First-principles data

compound  symmetry  theory  phonon cut-off frequency ν_max [cm-1]  highest LO phonon frequency at Γ [cm-1]  arithmetic mean of the phonon frequencies [cm-1]  Debye temperature from the mean phonon frequency [K]  largest phonon band gap [cm-1]  zero-point vibrational energy [meV atom⁻¹]
Ca5GeBr12  C2/m, #12  r2SCAN+rVV10  258  258  120  231  30  22.4